First-principles data

r²SCAN with independent particles and HSE06's gap, where absorption reaches 1 per μm gives RbTe$_2$O$_6$ [R$\bar{3}$m] (gap: HSE06, wavelength: 589, thickness: 500) (remark: by direct transitions alone, 0.02 eV above the indirect gap) an optical absorption edge taken at α = 1 μm⁻¹ of 1.72 eV. strained cells' levels (r²SCAN, without spin-orbit coupling) gives ordered Cd$_{0.5}$Zn$_{0.5}$AsP [C222$_1$] (temperature: 600, bands: hse06, carriers: electrons, doping: 19) a deformation potential constant E$_1$ for electrons of 4.1 eV. Meep, on r²SCAN+U with the gap of HSE06 predicts that Ni$_3$V$_2$O$_8$ [Cmce] has a wire-grid extinction ratio (ER) at λ = 193 nm of 38.2 dB and a wire-grid polarizer transmittance at 193 nm of 26 %. In the lab, NOF (solid) shows a density of 1.719 g/cm³ (solid, below melting point). r²SCAN+rVV10 gives NOF [Pnma] a ρ of 2.06 g/cm³, a signed distance to the hull of all other phases (positive above) of -11 meV/atom and a crystal binding energy relative to isolated atoms of 3.35 eV per atom. r2SCAN gives Y$_3$Ta$_2$NbO$_{12}$ [C2/c] a ΔE$_f$ of -3.5 eV per atom. r2SCAN gives Co4GaAl3 [Im-3m] a mean atomic volume of 11 Å3/atom. strained cells' stresses (r²SCAN) gives CdAsP [I2$_1$2$_1$2$_1$] (temperature: 600, bands: hse06, carriers: holes, doping: 19) a P-wave modulus (AMSET input) of 82 GPa. r2SCAN predicts that Ca$_6$RuBi$_2$ [P2$_1$/c] has a modulus of rigidity of 12 GPa and a modulus of elasticity in tension of 31 GPa. the Bethe-Salpeter equation for an X-ray absorption spectrum (on r²SCAN's bands) gives IrV$_3$O$_9$ [C2/c] (remark: at one of O's 5 sites) a BSE absorption cross-section at the first O K-edge peak of 2.14 Mb. DD-RSH-CAM with spin-orbit coupling predicts that PtZrO$_4$ [Cmmm] has a computed energy by which the lowest direct gap exceeds the band gap with the DD-RSH-CAM functional of 0.00 eV. r2SCAN predicts that Mg$_8$Ti$_3$NbCO$_7$N$_4$ [P3m1] has a lowest principal plasma energy of 0.00 eV, a second-highest principal plasma energy divided by the highest of 1, a solar absorptance α$_s$ (flat surface) of 61 %, a T$_{vis}$ (daylight, 200 nm thick film) of 7 %, a plasmonic figure of merit −ε′/ε″ at 555 nm of 0.00 and a spectral reflectance at 555 nm of 10 %. r2SCAN predicts that K$_2$Cu$_3$(SeO$_3$)$_4$ [P$\bar{1}$] has a ρ of 3.82 g/cm³, a signed distance to the hull of all other phases (positive above) of 32 meV/atom and a crystal binding energy relative to isolated atoms of 3.76 eV per atom.